First-principles data

- Hf2TiIrO8 (C2/m, no. 12), -4.5% biaxial strain in the (001) plane, other dimensions held: hybrid DFT (HSE06) magnetic moment 0.08 μB per atom
- Ni7Zn3 (C2/m, no. 12), spins ferromagnetic: hybrid DFT (HSE06) magnetic moment 0.34 μB per atom
- YbCu2 (Fd-3m, no. 227), on the lattice of YbPt2: DFT-PBEsol (remark: 4f moments left out) magnetic moment 0.00 μB per atom
- HfZr2VN4 (C2, no. 5), spins ferromagnetic: HISS magnetic moment 0.29 μB per atom